Calculated properties

GGA-PBEsol predicts that HfZrAlN3 (P3m1) (on the lattice of HfZrCrN3) has a D(E) averaged from about 0.4 eV below to about 0.4 eV above E_F of 0.191 states/eV per atom.